{"compound": "La2Pd2Zn", "space_group": "P4/mbm", "method": "r2SCAN", "colour CIELAB (L*)": 78, "colour CIELAB (a*)": 2, "colour CIELAB (b*)": 9, "colour CIELAB (C*)": 9}
{"compound": "Y6GaSe3S2", "space_group": "C2/m", "method": "r2SCAN", "colour CIELAB (L*)": 62, "colour CIELAB (a*)": 5, "colour CIELAB (b*)": 5, "colour CIELAB (C*)": 7}
{"compound": "ZrNi4B4", "space_group": "P42/nmc", "method": "r2SCAN", "colour CIELAB (L*)": 79, "colour CIELAB (a*)": -1, "colour CIELAB (b*)": 14, "colour CIELAB (C*)": 14}
{"compound": "Co2WAl", "space_group": "P4/mmm", "method": "r2SCAN", "colour CIELAB (L*)": 77, "colour CIELAB (a*)": 1, "colour CIELAB (b*)": 2, "colour CIELAB (C*)": 3}
{"compound": "YZr11", "space_group": "P6/mmm", "method": "r2SCAN", "colour CIELAB (L*)": 81, "colour CIELAB (a*)": 2, "colour CIELAB (b*)": 1, "colour CIELAB (C*)": 2}
{"compound": "YNi2Cu4", "space_group": "I4/mmm", "method": "r2SCAN", "colour CIELAB (L*)": 79, "colour CIELAB (a*)": 1, "colour CIELAB (b*)": 3, "colour CIELAB (C*)": 4}
{"compound": "La2Pt9In", "space_group": "Cmmm", "method": "r2SCAN", "colour CIELAB (L*)": 83, "colour CIELAB (a*)": -2, "colour CIELAB (b*)": 5, "colour CIELAB (C*)": 6}
{"compound": "Sc2Ir12Si7", "space_group": "P-6", "method": "r2SCAN", "colour CIELAB (L*)": 78, "colour CIELAB (a*)": -1, "colour CIELAB (b*)": 3, "colour CIELAB (C*)": 3}